Simulation summary

Co6Ge2Si4Zr [No. 156] | WC | mixing enthalpy with respect to P6/mmm ZrCo6Ge6 and P6/mmm ZrCo6Si6: -4.025 meV per atom
ZrCo6Si5Ge [P6mm] | LDA | mixing enthalpy with respect to P6/mmm ZrCo6Ge6 and P6/mmm ZrCo6Si6: -8.599 meV per atom